Computed values

With r2SCAN+rVV10, we obtain for the reaction SbH3(g) → SbH2* + H* (dissociative adsorption; SbH2 goes to the In atom and H to the P atom) at two bonded surface atoms (bare In and bare P) on bare InP (110) surface (simulation cell of area 1.47 nm²) a Sb-In distance at the transition state (a bond that the reaction forms) of 2.90 Å, a H-P distance at the transition state (a bond that the reaction forms) of 1.77 Å, a Sb-H distance at the transition state (a bond that the reaction breaks) of 1.96 Å and a lower bound on the transition state's imaginary frequency of 757 cm-1.